When AgTiZr [I4mm] (under uniaxial strain of -2% in the [100] direction) is calculated with r2SCAN+D3(BJ), the DOS near E_F (about ±0.2 eV) is 0.694 states/eV per atom, the average Fermi velocity is 3.317 10⁵ m/s, the E_strained − E_unstrained is 2.817 meV per atom and the applied uniaxial stress (σ > 0 for tension) is -2.414 GPa. When γ-CuI [F-43m] (at p = 0.5 GPa) is calculated with GFN1-xTB (tight binding), the theoretical minimum direct band gap is 2.692 eV. In experiments on CuI (γ, zincblende, F-43m) at ambient pressure, the band gap is 3.12 eV (0 K, direct). When Ag2Br6PbSn [Cm] is calculated with HSE (remark: doubtful: it includes the strain energy of another functional's geometry), the formation energy referenced to the P1 phases of AgSnBr3 and AgPbBr3 is 1.800 meV per atom. We ran rVV10 on tungstenite (S2W) [P6_3/mmc] (under +1.12% shear between [11-20] and [0001]) and found that its theoretical E_gap is 0.9 eV. Experimentally, unstrained S2W (P63/mmc) has a band gap of 1.35 eV (indirect). We ran BEEF-vdW on FePd7 [Fm-3m] and found that its DOS near E_F (about ±0.2 eV) is 1.334 states/eV per atom, its electron spin polarization in an energy window around E_F is -47.64 % and its largest on-site spin moment is 3.353 Bohr magnetons. We ran HSE on LiPbRhTi [F-43m] (under uniaxial strain of -0.5% in the [001] direction) and found that its theoretical minimum direct band gap is 1.970 eV. We ran GGA-PBEsol on ordered CdS0.25Te0.25Se0.5 [Pc] and found that its theoretical E_gap is 0.6 eV. We ran r²SCAN on AgAlTa [I4mm] and found that its formation energy per atom is 0.0 eV/atom. We ran GGA-PBEsol on NaCuC2 [P4/mmm] (-2% biaxial strain in the (110) plane) and found that its theoretical E_gap is 0.8 eV. We ran HSE06+D3(BJ) on AsSiTe2Zr2 [P-4m2] and found that its DOS near E_F (about ±0.2 eV) is 0.202 states/eV per atom. When CaGeNiSi2 [I4mm] is calculated with GGA-PBEsol (remark: without LO-TO splitting), the highest optical phonon frequency at Γ is 362 cm⁻¹. When Al2In3NP4 [R3m] is calculated with HSE, the theoretical E_gap is 0.2 eV.